Simulation summary

With HSEsol, we obtain for the (001) surface of Ta4Mo (space group I4/mmm) (8.2 Å film) a density of electronic states g(E) within roughly 0.2 eV on either side of the Fermi level of 0.720 states/eV per atom.
With vdW-DF-cx, we obtain for the (0 1 0) facet of Ba<sub>3</sub>CuIn intermetallic (space group C2/m) (d<sub>slab</sub> = 8.6 Å) a density of electronic states g(E) within roughly 0.2 eV on either side of the Fermi level of 0.871 states/eV per atom.
With PBEsol+SOC, we obtain for CeCuAl intermetallic (space group P-62m) a density of electronic states g(E) within roughly 0.2 eV on either side of the Fermi level of 2.654 states/eV per atom, a largest on-site spin moment of 0.333 μB and a largest absolute orbital contribution to an atom's magnetic moment of 0.240 μB.
Calculations on the (1 0 0) facet of Sc<sub>6</sub>Zr<sub>2</sub>O (scandium zirconium oxide) (space group C2/m) (d<sub>slab</sub> = 17.4 Å) with DFT-PBEsol yield a density of electronic states g(E) within roughly 0.2 eV on either side of the Fermi level of 1.209 states/eV per atom.
With BEEF-vdW, we obtain for the (1 1 0) facet of MgTiCuIn intermetallic (space group P4mm) (d<sub>slab</sub> = 8.5 Å) a density of electronic states g(E) within roughly 0.2 eV on either side of the Fermi level of 0.960 states/eV per atom.
Calculations on the (1 0 0) facet of ZrPd<sub>2</sub>Al<sub>5</sub> intermetallic (space group I4/mmm) (d<sub>slab</sub> = 10.2 Å) with DFT-r2SCAN yield a density of electronic states g(E) within roughly 0.2 eV on either side of the Fermi level of 0.343 states/eV per atom.
With DFT-HSE06, we obtain for a (100) thin film of ScZrIn intermetallic (approx. thickness 8 Å, Tl instead of the outermost In) a density of electronic states g(E) within roughly 0.2 eV on either side of the Fermi level of 0.674 states/eV per atom.
Calculations on a (110) thin film of AuAg<sub>8</sub> intermetallic (parent-cubic {100} orientation, thickness of about 12 Å, with replacement of the outermost silver by cadmium) with DFT-HSE06 yield a density of electronic states g(E) within roughly 0.2 eV on either side of the Fermi level of 0.262 states/eV per atom.